DFT results

Within PBE, a (001)-oriented Ag2Cd surface [Immm, orthorhombic] (4.5 Å film) is found to have a density of states within about 0.2 eV of the Fermi level of 0.326 states/eV per atom.
Within PBEsol, neutral antisite Ni on the Hf sublattice (Ni_Hf) in HfPdNi2Ge2 [P4mm, tetragonal] (24-atom cell) is found to have a density of states within about 0.4 eV of the Fermi level of 0.717 states/eV per atom.
In5GaSe6 [Cm] was studied in PET-OMAD-S+D3(BJ) (machine-learned potential), where its bulk modulus equals 35 GPa.
The (10-10) surface of In6SbAs2P3 [P31m] (6.5 Å film) was studied in PET-MAD-S 1.6 (machine-learned potential), where its surface energy equals 0.59 J/m².
Within SCAN, Mo substituting for V in VNb2CN2 [P-6m2] (1 in 4) (remark: doubtful: it includes the strain energy of another functional's geometry) is found to have a substitution energy of 0.59 eV.
MgZn2O3 [Cmc21] was studied in PBE, where its lattice constant a equals 3.296 Å, its lattice constant b equals 17.03 Å and its lattice constant c equals 5.249 Å.
Within PBE, In substituting for Ge in WGeSi [I4mm] (1 in 9) is found to have a density of states within about 0.4 eV of the Fermi level of 0.220 states/eV per atom.
Within LDA, HfZrSe4 [C2/m, monoclinic] (remark: doubtful: the gap is so narrow that the bands may be inverted) is found to have a hole mass (harmonic mean over directions) of 0.258 m_e.
A neutral missing Si atom (v_Si) (10-fold site) in TiTaSi4 [F222, orthorhombic] (36-atom cell) was studied in PBEsol, where its mean outward shift of the defect site's first shell of neighbours equals -0.035 Å and its largest shift of a host atom equals 0.137 Å.
Within PBE+D3(BJ), a neutral missing Se atom (v_Se) in rocksalt barium selenide (32-atom cell) (remark: doubtful: the moment doesn't fit the electron count, so bands are partly filled on this k-mesh) is found to have a net spin moment of the cell of 0.750 μB and a largest spin moment on one atom of 0.140 μB.
Within r2SCAN+rVV10, a (11-20)-oriented Ca3S2Se surface [P-6m2, hexagonal] (10.0 Å film) is found to have an ionization potential of 4.63 eV.
Within PBE+D3(BJ), a (11-20)-oriented BeGeAs2 surface [R3m, rhombohedral] (5.7 Å film) is found to have a calculated band gap of 0.00 eV.
Within vdW-DF2, a sheet of Nb2WMoS8 [Cm] (2 layers) is found to have a work function of 6.26 eV.
Sn9Pb3O16 [C222, orthorhombic] was studied in PBEsol (remark: doubtful: the gap is so narrow that the bands may be inverted), where its mean electron effective mass equals 0.25 electron masses.
KNa4Cl5 [C2/m] was studied in PBE0@PBE, where its calculated widest gap near the Fermi level equals 7.180 eV and its calculated gap between filled and empty levels equals 7.180 eV.
Within optB88-vdW, the neutral S self-interstitial (S_i) in Mo2S3Se [P3m1, trigonal] (24-atom cell, from the pure elements) (remark: doubtful: it includes the strain energy of another functional's geometry) is found to have a formation energy of 3.40 eV.